Calculated properties

Task: estimate the GGA-PBE result for PbSiO3 (space group Pm-3m) (+0.8% biaxial strain in the (111) plane).
Answer: electron effective mass 0.27 electron masses

Q: What does GGA-PBEsol give for rhombohedral yttrium indium nitride Y$_{4}$InN$_{5}$ (space group R$\bar{3}$m) (same cell size and shape as Sc$_{4}$InN$_{5}$)?
A: The electron effective mass is 0.25 electron masses.

Q: What does GLLB-SC give for rhombohedral magnesium cadmium telluride MgCdTe$_{2}$ (space group R3m) (-2% (0001) biaxial strain)?
A: The electron effective mass is 0.15 electron masses.

Task: estimate the PBE+D3 result for rhombohedral Cd$_{5}$S$_{4}$Se (space group R3m) (under biaxial strain of +1.6% in the (10$\bar{1}$0) plane, other dimensions fixed).
Answer: electron effective mass 0.10 electron masses

In experiments on unstrained AlSb (zincblende, F-43m), the electron mass is 0.4 m_e.
Q: What does GLLB-SC give for wurtzite AlSb (-0.5% (11$\bar{2}$0) biaxial strain)?
A: The electron effective mass is 0.17 electron masses.

Task: estimate the GGA-PBE result for LiNbO3 (space group C2/m) (remark: doubtful: the k-points may have missed a band edge, or a crossing of bands).
Answer: electron effective mass 2.71 electron masses

Task: estimate the GGA-PBE result for orthorhombic Sn$_{3}$GeO$_{8}$ (space group Cmmm).
Answer: electron effective mass 0.16 electron masses

Q: What does GGA-PBE give for La2YLuO6 (space group P3m1) (-0.75% biaxial strain in the (0001) plane)?
A: The electron effective mass is 1.13 electron masses.